Calculated properties

FeIr3Ga2 intermetallic [P4/mmm], (101) facet, 11.4 Å thin film
functional: HSE
mean density of states in a window of roughly ±0.2 eV centred on E_F: 0.250 states/eV per atom
degree of spin polarisation around E_F: -8.20 %
maximum atom-resolved spin moment: 3.680 μB

CrIrNi intermetallic [P21/m]
functional: vdW-DF-cx
mean density of states in a window of roughly ±0.2 eV centred on E_F: 0.807 states/eV per atom